Compound & Symmetry & Functional & Remark & Formation energy [eV/atom] \\
\hline
NbW$_2$CrP$_2$ & P4mm & DFT (PBEsol) & doubtful: it includes the strain energy of another functional's geometry & -0.32 \\